| Compound | Symmetry | System | Method | Remark | Result |
|---|---|---|---|---|---|
| MoNCl* → MoN* + Cl* on the Mo/N-terminated β-Mo2N(001) surface | - | - | optB88-vdW//rev-vdW-DF2 | the same calculation in rev-vdW-DF2 missed its lab check; the saddle has no imaginary mode on a rigid slab | activation barrier relative to the adsorbed reactant 0.72 eV |
| c-Si | - | Sn-vacancy complex, charge -1, spin 1/2, about C2h symmetry, nucleus: Sn with 6 Si at 2.81 to 2.84 Å, part of the defect, 2.84 Å from the atom with the most spin | PBEsol on HSE06 geometries | sensitive to the k-mesh | Voronoi spin population of the atom 0.016 electrons |
| gas-phase dissociation SbCl2(OMe)⁻ → SbCl2 + OCH3⁻ | - | - | ωB97M-V//ωB97X-D3(BJ) | not checked against measurements | dissociation energy at 0 K 3.07 eV |
| PdAl(110) surface | P2_13 | outer planes as cut: Al/Al/AlPd/Pd at depths of 0.0/0.4/1.1/1.8 Å | RPBE//rev-vdW-DF2 | not checked against measurements | work function 4.05 eV |
| aqueous-phase [Au(OH)(H2O)] | - | linear, S = 0 | ωB97M-V/SMD//B3LYP-D4 with no outer waters | - | intrinsic atomic orbital partial charge on gold 0.50 e; IAO charge on the water ligand 0.17 e; IAO partial charge of the OH ligand -0.67 e; maximum hydrogen IAO charge 0.450 e |
| amorphous InGaZnO4 with an amorphous Al2O3 overlayer | - | In atom (bonded to 6 O at 2.07 to 2.36 Å; 2.8 Å from the defect's centre; 0.5 Å into the amorphous Al2O3 from the interface) at an O vacancy with added N (charge +3; spin moment 2 μB; 2.2 Å into the amorphous Al2O3 from the interface) in a stack | DFT-HSE06 | one small model of the interface; includes a wider rearrangement of the stack; atoms move off their sites | ground-state intrinsic atomic orbital (IAO) charge on the indium atom 1.31 e |
| clean W(110) | - | reaction [C8H20NSi]* + HfCp(NMe2)3 → NMe2* + [C8H20NSi]Hf(C5H5)(NMe2)2* (HfCp(NMe2)3 = (cyclopentadienyl)tris(dimethylamido)hafnium) at a full inhibitor layer of butyl(dimethylamino)dimethylsilane (bound by SiMe2(nBu)(NMe2) → SiC8H20N* + ½ H2; 2.0 per nm²), less one molecule per cell,, in-plane cell area 1.48 nm², pressure of the gas 10 Pa | transition-state theory on optB88-vdW//r2SCAN+rVV10 | not checked against measurements; with estimated vibrations | log10 of the net turnover frequency in s⁻¹ at 150 °C, neglecting competing reactions -20.6; log10 of the net turnover frequency in s⁻¹ at 250 °C, neglecting competing reactions -18.0; log10 of the net turnover frequency in s⁻¹ at 350 °C, neglecting competing reactions -16.3 |
| LaF3(0001) slab | - | ligand transfer F* + Al(CH3)3 → CH3* + AlF(CH3)2, which hands CH3 to a top La atom (originally bonded to 9 F), cell area 1.33 nm² | r2SCAN+rVV10 | this method missed its lab check on barriers; a higher saddle may lie on the way; a lower path may exist; the ligand ends on another atom | effective activation energy Ea,eff (largest uphill climb from any state to a later one, desorption included) 2.43 eV |
| Mo5Si3 | I4/mcm | Mo vacancy, Mo(16k) | RPBE + dilute-defect thermodynamics | not checked against measurements | low-temperature effective formation energy at exact stoichiometry 1.76 eV |
| amorphous mixed oxide of indium, gallium and zinc in the atomic proportions 5:1:6 | - | O atom (bonded to 1 In, 2 Ga and 1 Zn at 1.90 to 2.19 Å), undefected host, quenched structure no. 1 | LAK on r2SCAN geometries | such values missed their lab check; a learned potential made the glass | ¹⁷O quadrupole coupling constant (C_Q) 2.52 MHz |
| gas-phase reaction TaO(OiPr)3 → TaO(OiPr)2 + OiPr | - | - | a collision-limit estimate on PBE0-D3(BJ) | not checked against measurements | upper-bound log10 k(p→∞) at 200 °C, with k in s⁻¹ -31.2; upper-bound log10 k(p→∞) at 300 °C, with k in s⁻¹ -22.0; upper-bound log10 k(p→∞) at 400 °C, with k in s⁻¹ -15.6 |
| a-Si3N4 surface bearing 4.3 NH2 groups and 4.3 NH groups per nm² | - | reaction [CH3O3S]* + Ru(EtCp)2 → EtCp* + [CH3O3S]Ru(EtCp) (Ru(EtCp)2 = bis(ethylcyclopentadienyl)ruthenium) at a full inhibitor layer of methanesulfonic acid (bound by MeSO3H + NH2* → CH3SO3* + NH3; 3.4 per nm²), less one molecule per cell,, in-plane cell area 1.16 nm², pressure of the gas 10 Pa | transition-state theory on optB88-vdW//r2SCAN+rVV10 | not checked against measurements; from a constrained structure, not a true saddle; its edge-sharing tetrahedra may be unusually reactive; one patch of a glass that a learned potential made; the slab has a lower form; with estimated vibrations | log10 of the forward rate constant from the adsorbed state (s⁻¹) at 250 °C -36.8 |
| monoclinic P21/c ZrO2 with 6.25% cation-site Sr doping and 3.12% of O sites vacant for charge compensation | - | stress-free, Zr30Sr2O62 SQS supercell, one configuration | r2SCAN+rVV10 | not checked against measurements | min(apc, bpc, cpc) 5.166 Å; intermediate pseudocubic lattice parameter 5.223 Å; longest pseudocubic lattice constant 5.343 Å |
| amorphous HfO2 on amorphous SiO2 | - | regular Hf atom (as a self-trapping site) (charge -2; 2.0 Å into the amorphous HfO2 from the interface; nearest its centre are Hf at 0.0 Å, O at 2.0 Å and O at 2.1 Å) in a stack | PBEsol on HSE06 geometries | atoms' shifts narrowly missed their lab check; one small model of the interface; includes a wider rearrangement of the stack | change in initial-state Hf 4f binding energy caused by the defect at one atom 0.0 Å from its centre -0.99 eV; change in initial-state O 1s binding energy caused by the defect at one atom 2.0 Å from its centre -0.44 eV; defect-induced initial-state O 1s binding-energy shift for one atom 2.1 Å from the defect center (lower-valued of 2 site types at that distance) -0.63 eV; defect-induced O 1s XPS binding energy shift in the initial-state approximation for the one atom of the higher-valued of 2 types located 2.1 Å from the center of the defect -0.50 eV; change in initial-state O 1s binding energy caused by the defect at one atom 2.2 Å from its centre -0.33 eV; defect-induced initial-state O 1s binding-energy shift for one atom 2.3 Å from the defect center (lower-valued of 2 site types at that distance) -0.16 eV |
| glassy Ga2O3 | - | O atom (bonded to 3 Ga; 2.82 Å from the defect) at an O vacancy (charge 0; the missing O was bonded to 3 Ga; nearest metals Ga at 1.5 Å, Ga at 1.7 Å, Ga at 2.0 Å, Ga at 2.8 Å and Ga at 3.1 Å) | DFT-r2SCAN | such values missed their lab check; a learned potential made the glass | ¹⁷O quadrupole coupling constant (C_Q) 3.76 MHz; EFG asymmetry parameter η 0.48 |
| additional Cl atom in a-Ti35Si22N43 | - | in one cell, at the most stable site, with nearby atoms Ti 2.51, Ti 2.56, Ti 2.70, Ti 3.05, Ti 3.09 Å away, without zero-point energy | PBEsol on rescaled r2SCAN geometries | not checked against measurements; the glass itself settled at a site, which makes this unsure; a most stable site has a host atom moved to another place, and a lower one may have been missed; a learned potential made the glass | E_sol (most stable site, per atom, vs. Cl2 gas) -2.66 eV |
| baddeleyite-type HfO2 | - | Br at the O position, O sublattice position coordinated by 3 Hf atoms, mean separation 2.08 Å, total spin magnetization 0 μB (charge state +5), 1 μB (charge state +4) | DFT-r2SCAN | it has rearranged away from the named sites; one charge is never the lowest (negative U); an unsure charge correction; one charge would lose its carrier to a band; the host also self-traps holes; from an extrapolated curve; such barriers missed their lab check, and real ones can be far lower | non-radiative hole-capture barrier by Marcus theory, starting from charge state +4 0.79 eV |
| OH-covered SiO2 (0001) surface (α-quartz model) with 9.7 silanediol-type hydroxyls per nm², counted as OH | - | etch step (*O)2Si(OH)2 + HF(g) → (*O)2SiF(OH) + H2O(g) (HF replacing OH, with a neighbouring group of the surface as the proton's relay), cell area 1.44 nm² | r2SCAN+rVV10 | - | lower bound on the imaginary frequency of the transition state 245 cm-1 |
| OH⁻ + TiO(OH) fragmentation channel in DEA to gaseous TiO(OH)2 | - | - | PBE0-D3(BJ)//ωB97X-D3(BJ) | not checked against measurements | thermodynamic threshold energy at 0 K 3.56 eV |
| aqueous-phase scission of the silicon–nitrogen bond in Si(CH2SiH3)(OH)2-NHSiH3 (a molecular model for SiCN) by the HF2⁻ ion | - | 3 added explicit waters, c(etchant) = 1 mol/L, along the associative path | ωB97M-V/SMD//B3LYP-D4 | this method missed its lab check; ωB97M-V's Si-N barriers are far below those from measured etch rates | effective activation Gibbs energy at 25 °C (maximum rise above the lowest preceding minimum, reactants included) 64.2 kJ mol⁻¹; lg(k/s⁻¹) per bond from Eyring theory at 25 °C and c(etchant) = 1 mol/L 1.6; dilute-limit log k at 25 °C (k = second-order Eyring rate constant per bond in M⁻¹ s⁻¹) 1.6 |
| TMSCl adsorbed on the clean Ta(110) surface | - | non-dissociative adsorption, θ = 0.81 nm⁻² | vdW-DF2 | the same calculation in r2SCAN+rVV10 missed its lab check; at best metastable, as a reacted form is lower in r2SCAN+rVV10 | E_ads (negative for stable adsorption) -0.38 eV |
| wurtzite AlN co-doped with Zn (16.7% of cation sites) and Hf (16.7% of cation sites) | - | (0001) film, -2% epitaxial strain, one Al32Zn8Hf8N48 SQS supercell, single-domain state | DFT-PBEsol | not checked against measurements | e33 1.70 C m⁻²; e31 -0.75 C m⁻²; e15 -0.47 C m⁻²; effective piezoelectric stress coefficient e31,f of a clamped film -1.48 C m⁻² |
| dissociative electron attachment to gas-phase IF6 yielding F⁻ and IF5 | - | - | r2SCAN-D4//ωB97X-D3(BJ) | not checked against measurements | thermodynamic threshold energy at 0 K -1.85 eV |
| SiO2 layer on the (110) surface of silicon | - | Si atom (bonded to 3 Si at 2.33 to 2.34 Å; 0.0 Å from the defect's centre; 1.0 Å into the Si from the interface) at a Si dangling bond (backed by three Si, a centre of the Pb family) (charge 0; spin moment 1 μB; 1.0 Å into the Si from the interface) in a stack | DFT-HSE06 | one small model of the interface | ground-state intrinsic atomic orbital (IAO) charge on the silicon atom -0.09 e |
| Rh(CH2CHCH2)3 + (CH3)2NNH2 → Rh(CH3N(CH3)NH)(CH2CHCH2)2 + CH3CHCH2 (protonolysis, gas phase) | - | - | transition-state theory with Eckart tunneling on PBE0-D3(BJ)//ωB97X-D3(BJ) | the same calculation in ωB97M-V missed its lab check on rates | log10(k∞/cm³ molecule⁻¹ s⁻¹) at 100 °C -24.7; log10(k∞/cm³ molecule⁻¹ s⁻¹) at 200 °C -23.1; log10(k∞/cm³ molecule⁻¹ s⁻¹) at 300 °C -21.9; log10(k∞/cm³ molecule⁻¹ s⁻¹) at 400 °C -21.1 |
| CuAl2 | I4/mcm | bound F–vacancy pair, with the vacancy on the Al site,, F coordinated by 2 Al, vacancy formation energy included, F referenced to gas-phase F2 and removed Al to elemental Al | PBEsol on rescaled r2SCAN geometries | not checked against measurements | dissolution energy neglecting zero-point vibrations -1.98 eV; solution energy including r2SCAN zero-point energy -1.96 eV |
| an isolated pair of neutral Ru and Bi atoms | - | lowest electronic state found, relative to the separate atoms | scalar-relativistic r2SCAN | not checked against measurements; lacks spin-orbit coupling, which matters here | V(r = 1.2 Å) 133.5 eV; V(r = 1.3 Å) 88.17 eV; V(r = 1.4 Å) 57.60 eV; V(r = 1.5 Å) 36.99 eV; V(r = 1.6 Å) 23.39 eV; V(r = 1.8 Å) 8.087 eV |
| amorphous Al2O3 with 7.2 OH per nm² | - | reaction O-H* + Si3H8 → O-SiH(SiH3)2* + H2, 1.11 nm² cell | r2SCAN+rVV10 | one patch of a glass that a learned potential made; other bonds change too; the slab has a lower form | interatomic distance across the newly formed Si–O bond in the relaxed product 1.67 Å |
| N dangling bond (backed by three Ga) near the interface of Si3N4 on the polar faces of GaN | - | 0.9 Å into the GaN from interface 2, the N face, (000-1), of GaN against Si3N4, total charge 0, reaction: N• + H2 → N-H + H | HISS | one path at one site in one model; the released atom ends up bonded, not free; an end point may not be fully relaxed; the path dips below its end; not checked against measurements | reaction energy, ΔE -0.59 eV |
| bond scission of adsorbed SiHF2 that gives SiHF* and F* on molybdenum (111) | - | - | harmonic transition-state theory on rev-vdW-DF2 | this method missed its lab check on barriers | log10 kf(200 °C) in s⁻¹ 9.1; log10 kf(300 °C) in s⁻¹ 9.8; log10 kf(400 °C) in s⁻¹ 10.4; log10 of the site-normalized backward rate constant in s⁻¹ at unit coverages, 300 °C 8.1 |
| GaAl7N8 | Cm | As at the N position, ordered alloy, substitution at a 2a site surrounded by 3 aluminum and 1 gallium atoms, on average 1.91 Å away | DFT-HSE06 | - | As–N nearest-neighbour bond length for charge +6 1.88 Å; displacement of As from the lattice site in charge state +6 1.49 Å; As–Al nearest-neighbour bond length for charge +1 2.26 Å; displacement of As from the lattice site in charge state +1 0.02 Å; As–Al nearest-neighbour bond length for charge 0 2.23 Å; displacement of As from the lattice site in charge state 0 0.04 Å |
| clean Cu(111) | - | C atom (bonded to 3 H and N; one of 2 alike) of intact adsorbed 1,3-dimethylimidazol-2-ylidene, coverage = 1.14/nm2 | RPBE ΔSCF on r2SCAN+rVV10 geometries | its lab check passed, but had no case like this; the hole is probably overscreened in this small cell | EB(C 1s) (EF = 0, calibrated to one experimental line) 286.21 eV |